First-principles data

Compound; Space group; System; Method; Remark; Result
MoSi2; -; step along [1-10] on the (110) surface, C11b structure, unreconstructed, one layer high, from the vicinal (1 1 -1) surface with terraces 7.8 Å wide, second lowest-energy edge termination in PBEsol at midway chemical potentials, whose least coordinated atom is Si with 5 neighbours, stoichiometric, mean over the Si atoms with 9 neighbours within 3.13 Å; GGA-PBEsol; -; "outward relaxation perpendicular to the vicinal surface relative to the bulk-terminated position 0.08 Å; mean bond strain with respect to the bulk crystal 0.8 %"
rutile tin dioxide; P42/mnm, #136; silver dopant on a tin site (Ag_Sn), lowest-energy configuration for each charge state; HSE; "the supercell may bias an open shell's anisotropy; not checked against measurements"; "change in formation energy per unit tensile biaxial strain in the (001) plane for charge state -1 with the Fermi level at the valence band maximum -53 meV/%; dE_f/dε (uniaxial stress ∥ [100], tensile ε > 0, q = -1, E_F = E_VBM) -11 meV/%"
H-terminated Si(100)-(2×1) (one H per dimer atom); -; "C atom (in C2H6Ga; bonded to 3 H and Ga; one of 2 alike) of the adsorbed product of the step Si-H* + GaMe3 → Si-GaMe2* + CH4, surface coverage 0.85 nm⁻²"; HSE06 ΔSCF on r2SCAN+rVV10 geometries; "its lab check passed, but had no case like this; the product may have lower forms"; C 1s core ionization energy (relative to the vacuum level of the surface with no adsorbate, calibrated using one experimental peak) 288.59 eV
methyl-terminated amorphous SiO2 with residual OH (2.8 Si-CH3 and 1.4 OH per nm²), a model of SiOCH; -; "reaction Ru(tmm)(CO)3 → Ru(tmm)(CO)2* + CO (Ru(tmm)(CO)3 = tricarbonyl(trimethylenemethane)ruthenium) at a full inhibitor layer of acetic acid (bound by AcOH + OH* → C2H3O2* + H2O; 0.7 per nm²), 1.45 nm² supercell"; ωB97M-V//r2SCAN+rVV10; "not checked against measurements; one patch of a glass that a learned potential made; the slab may have a lower form"; "reaction energy from the separated reactants to the adsorbed products 0.59 eV; reaction energy from the separated reactants to the separated products 0.75 eV"
SiH3(NiPr2) adsorbed on bare α-Al2O3(0001); -; coverage 0.73 per nm², reacted: split into SiC6H16N (on Al and O) and H (on Al), 1 Si-H bond opened; rev-vdW-DF2//r2SCAN+rVV10; "not checked against measurements; other products may be lower"; reactive adsorption energy from the gas (negative if exothermic) -1.97 eV
aqueous half-reaction [Fe(CN)3(H2O)3] + e⁻ ⇌ [Fe(CN)3(H2O)3]⁻; -; ligand, in any protonation state: cyanide; r2SCAN-D4/SMD//B3LYP-D4 with 12 explicit outer waters; "the method's mean absolute error on like measurements is 0.30 V; a species may have a lower form"; standard potential E° vs. SHE -0.24 V
wurtzite Al0.67Sc0.33N(0001) capacitor with Zr-terminated ZrB2(0001) electrodes under short-circuit boundary conditions; -; 8 cation planes thick, ordered alloy with zigzag chains of the rarer cation, AlB2-type ZrB2 strained to fit the film, abrupt single-domain model, at the interface that the polarization points toward; r2SCAN+rVV10; not checked against measurements; "distance along the interface normal from the film's last cations to the 1st electrode layer 2.45 Å; interface-plane rumpling on the electrode side 0.04 Å; total Bader charge in the interface-side half of the electrode slab 3.10 e/nm²; average Bader charge per N atom in the film's outermost N layer -2.25 e; max. height of film N above the film's terminating cation layer -0.46 Å"
gas-phase dissociative electron attachment e⁻ + Si(O)Me → SiMe⁻ + O; -; -; B2GP-PLYP-D3(BJ)//ωB97X-D3(BJ); not checked against measurements; E_th (thermochemical, 0 K) 5.37 eV
amorphous Ta2O5 with 4.7 OH per nm²; -; reaction HfCpCl3 → Hf(C5H5)Cl2* + Cl* (HfCpCl3 = trichloro(cyclopentadienyl)hafnium), 1.27 nm² cell, gas at 10 Pa; transition-state theory on HSE06-D3(BJ)//r2SCAN+rVV10; "r2SCAN+rVV10 missed its lab check on sticking probabilities; includes a surface proton's move; one patch of a glass that a learned potential made; the saddle may be that of another motion; the slab has a lower form"; base-10 logarithm of the unimolecular rate constant from the adsorbed state in s⁻¹ at 250 °C 3.8
Al substituting for Si at the coincidence interface of B20 CoSi(001) with Ti-terminated TiN(111); -; one solute atom per 1.15 nm², matched at 6:15 surface cells, rotated by 0°, TiN strained by 1.5% and -2.4%; r²SCAN; "not checked against measurements; an idealized interface, with no sites tried inside the TiN; the host has moments that may be an artifact; the interface was relaxed in a higher electronic state; the conductor would break within itself first"; segregation energy at the TiN fracture surface relative to substitutional solute in bulk CoSi (negative if favourable) 2.27 eV
an O vacancy near the interface of amorphous Al2O3 on amorphous InGaZn4O7; -; 6.7 Å into the amorphous InGaZn4O7 from interface 2, at a site bonded to 1 Ga + 1 In + 1 Zn, Fermi level at the VBM of amorphous InGaZn4O7, against O2 molecules; r²SCAN; "one site in one model; not converged with the cell's size; a lower structure may be missing; not checked against measurements"; defect formation energy in charge state +2 2.22 eV
rutile titanium dioxide; -; indium dopant on a titanium site (In_Ti), under the most favourable growth conditions for the dopant, Δμ_In = -3.01 eV and Δμ_Ti = -7.76 eV relative to the elemental phases; r2SCAN with HSE06 band edges + a polaron self-interaction correction; not checked against measurements; defect formation energy at the valence band maximum (q = 0) 2.35 eV
a-InGaZnO4 at a low density of 5.53 g/cm³; -; "Ga atom (bonded to 4 O; 2.60 Å from the defect) at interstitial H (charge -1; as a hydroxyl; nearest metals In at 2.6 Å, Ga at 2.6 Å, Ga at 3.1 Å, In at 3.3 Å and Ga at 3.4 Å)"; HSE06 on r2SCAN geometries; "such values missed their lab check; a learned potential made the glass; metals trap two of the electrons, and in HSE06 such forms are almost never as stable as charge +1"; nuclear quadrupole coupling constant C_Q of ⁷¹Ga -22.1 MHz
amorphous Ga-Zn oxide (Ga:Zn = 2:1); -; "O atom (bonded to 2 Ga and 1 Zn; 2.64 Å from the defect) at an O vacancy holding two H (charge 0; as two H on metals; the missing O was bonded to 3 Ga; nearest metals Ga at 1.9 Å, Ga at 2.0 Å, Ga at 2.4 Å, Ga at 3.3 Å and Ga at 3.4 Å)"; LAK on r2SCAN geometries; "such values missed their lab check; a learned potential made the glass"; NQCC C_Q for ¹⁷O 4.84 MHz
gas-phase dissociation HfF2(NMe2) → HfF2 + NMe2; -; -; r2SCAN-D4//ωB97X-D3(BJ); "not checked against measurements; the spin-orbit correction may lower a closed shell slightly too much"; bond dissociation energy at 0 K 4.04 eV
clean C54-TiSi2(001); -; N atom (bonded to C and N, and to Ti of the surface) of intact adsorbed benzotriazole, surface coverage 0.64 nm⁻²; PBEsol ΔSCF on r2SCAN+rVV10 geometries; "not checked against measurements; the thin slab distorts; the surface is metastable, as it has a lower form"; core-level N 1s binding-energy shift (relative to N bonded to N and C in gaseous benzotriazole, after adding the adsorbate-free surface's work function) -2.20 eV